Simulation summary

Calculations on the SiF(CH3)2/Mo(110) adsorption system with rev-vdW-DF2 yield a shortest C-Mo distance (adsorbate C, surface Mo) of 2.67 Å, a shortest H-Mo distance (adsorbate H, surface Mo) of 2.17 Å, a shortest Si-Mo distance (adsorbate Si, surface Mo) of 2.57 Å, a shortest F-Mo distance (adsorbate F, surface Mo) of 2.35 Å, a longest C–Si bond in the adsorbed species of 1.91 Å and a Si-F bond length of the adsorbed species of 1.72 Å.
With HSE06 (relaxed in HSE06), we obtain for interstitial oxygen in low-density amorphous InGaZnO4 (5.24 g/cm³) (peroxide site, bond lengths at q = 0: O–In 2.14 and 2.15 Å on one end, O–Zn 2.04 Å and O–In 2.28 Å on the other) (remark: a learned potential made the glass; not checked against measurements, and a related check on crystals missed; one site in one model) a (0/-1) level's depth below the conduction band minimum of 0.84 eV and an acceptor ionization energy (0/-1) of 1.66 eV.
With r2SCAN+rVV10, we obtain for RuO4 adsorbed on Pt(111) (clean surface) (surface cell area 1.07 nm²) (remark: a structure isn't fully relaxed) a difference in cell dipole moment, after minus before adsorption (positive if its positive end points outward) of -0.17 e Å, a ΔΦ of 0.29 eV, a zero-point correction to the adsorption energy, ΔE_ZPE of -0.01 eV and a harmonic ΔS of adsorption at 250 °C and 1 bar of -159 J/(mol K).
Calculations on the reaction imidazole → N2C3H3* + H* (by N-H scission, with the H going to the surface's N) on bare TiN(100) (1.16 nm² cell, gas at 10 Pa) with transition-state theory on rev-vdW-DF2//r2SCAN+rVV10 (remark: this method missed its lab check on sticking probabilities; its electronic state is in doubt; the product can fall back, so it assumes a further step that takes 1 s; with estimated vibrations) yield a log10 of the net turnover frequency in s⁻¹ at 150 °C, neglecting competing reactions of -6.4, a log10 of the net turnover frequency in s⁻¹ at 250 °C, neglecting competing reactions of -7.7, a log10 of the net turnover frequency in s⁻¹ at 350 °C, neglecting competing reactions of -8.6 and a log10 of the net turnover frequency in s⁻¹ at 450 °C, neglecting competing reactions of -9.2.
Calculations on TiF4 on clean Ge(100)-p(2×2) with buckled dimers (molecularly adsorbed at 0.78 per nm²) with r2SCAN+rVV10 in VASP (remark: this method missed its lab check) yield an adsorption energy E_ads (negative = exothermic) of -0.67 eV.
Calculations on the removal of one surface atom as H2O(g) on initially clean wurtzite ZnO(10-10) surface after adsorption of 3.0 HBr molecules per nm² (1.34 nm² supercell) with r2SCAN+rVV10 (remark: not checked against measurements; an upper bound) yield a ΔE_rem (minimum over sites found, any ligands supplied by the surface) of 3.34 eV.
Calculations on the reaction SiH2Cl2* → SiH2Cl* + Cl* on Si-terminated NbSi2(10-12) precovered with 5.2 I per nm² (1.53 nm² cell) with optB88-vdW//rev-vdW-DF2 (remark: the same calculation in rev-vdW-DF2 missed its lab check on clean surfaces' barriers; the surface itself rearranges; it binds differently on the clean surface) yield a TS energy shift, covered minus clean surface, gas-referenced of 1.11 eV.
Calculations on gaseous TaCl4(OSiMe3) (name: tetrachloro(trimethylsiloxo)tantalum) with ωB97M-V without VV10//ωB97X-D3(BJ) (remark: not checked against measurements) yield a mean electronic polarisability at zero frequency of 24.5 Å³.
With HSE06 on r2SCAN geometries, we obtain for an In atom (bonded to 6 O at 2.13 to 2.38 Å) in amorphous In-Ga-Zn oxide (In:Ga:Zn = 4:2:3) (defect-free, quenched sample 4) (remark: such values missed their lab check, which had only other elements; a learned potential made the glass) a C_Q (e²qQ/h) of ¹¹⁵In of 244 MHz.
Calculations on In4PbBi3 [I4/mcm] (r2SCAN structure) with PBEsol (remark: without dispersion, so weakly bound layers or chains may lie too far apart) yield a Sharvin conductance per unit area through the (001) plane of 0.199 ×10¹⁵ S/m², a Sharvin conductance per unit area through the (100) plane of 0.388 ×10¹⁵ S/m², a Sharvin conductance per unit area through the (110) plane of 0.368 ×10¹⁵ S/m², a Sharvin conductance per unit area through the (101) plane of 0.348 ×10¹⁵ S/m² and a Sharvin conductance per unit area through the (111) plane of 0.350 ×10¹⁵ S/m².
With B2GP-PLYP-D3(BJ)//ωB97X-D3(BJ), we obtain for the gas-phase dissociation GeH3(OMe) → GeH3 + OCH3 (remark: not checked against measurements) a dissociation energy at 0 K of 3.75 eV.
With PBE0-D3(BJ)/SMD//B3LYP-D4 with 12 explicit outer waters, we obtain for the reaction [Ga(H2O)6]³⁺ + I⁻ ⇌ [GaI(H2O)5]²⁺ + H2O in aqueous solution (remark: the same calculation in ωB97M-V/SMD missed its lab check; the method's mean absolute error on like measurements is 2.2 log units) a log10 K_assoc at T = 25 °C of -6.2.
Calculations on HfCl4 adsorbed on a full inhibitor layer of benzaldehyde (bound by benzaldehyde → C7H5O* + ½ H2; 2.5 per nm²) on bare Ru(0001) (1.57 nm² cell) with optB88-vdW//r2SCAN+rVV10 (remark: not checked against measurements; the inhibitors move aside, over an unknown barrier) yield an E_ads of the molecule (negative = bound) of -1.22 eV.
Calculations on Lu3Pd2Ga9 [Immm] (r2SCAN structure, axes a < b < c) with HSE06 + Boltzmann transport with a constant mean free path (remark: not checked against measurements) yield a transverse Lorentz-force magnetoresistance Δρ/ρ (mean over three axes, B × MFP = 100 T nm) of 3.6 %, a transverse Lorentz-force magnetoresistance Δρ/ρ (mean over three axes, B × MFP = 1000 T nm) of 84 %, an orbital Δρ/ρ (B ∥ I, three-axis average, Bℓ = 100 T nm) of 1.3 % and an orbital Δρ/ρ (B ∥ I, three-axis average, Bℓ = 1000 T nm) of 17 %.
Calculations on an O vacancy (charge +1; the missing O was bonded to 1 In and 2 Ga; nearest metals Ga at 1.9 Å, In at 2.6 Å, Ga at 2.8 Å, In at 3.2 Å and Ga at 3.5 Å) in amorphous InGaZnO_x (In/Ga/Zn molar ratio 2/3/1) with r2SCAN (remark: not checked against measurements; a learned potential made the glass; it may ionize in a larger cell; this form is never the stable one in HSE06) yield a root-mean-square width of the entire electron spin resonance spectrum arising from indium, gallium and hydrogen hyperfine interactions of 91.8 mT, an overall ESR hyperfine broadening from In, Ga and H nuclei (standard deviation σ, single dominant nucleus excluded) of 50.0 mT and a spin-density participation ratio normalised to a cell of about 170 atoms of 0.053.
With r2SCAN+rVV10, we obtain for W(CO)6 on hydroxylated monoclinic ZrO2(-111) with 4.5 bridging OH per nm² (molecularly adsorbed at 0.75 per nm²) (remark: not checked against measurements) an adsorption energy E_ads (negative = exothermic) of -0.73 eV.